First-principles data

Compound  Space group  System  Theory  Remark  Result
RuPt2Ni2Si5  P4mm  -  r²SCAN  -  density of states within about 0.2 eV of the Fermi level 0.370 states/eV per atom
YCdAl$_4$  F$\bar{4}$3m  -  r²SCAN  -  volume 19.7 Å³/atom
Cu$_2$CoI$_4$  Fmm2  +2.25% (001) biaxial strain  GGA-PBEsol  -  volume 29.5 Å³/atom
TiMnRhGe  F$\bar{4}$3m  -  LDA  without LO-TO splitting  highest zone-center phonon 268 cm-1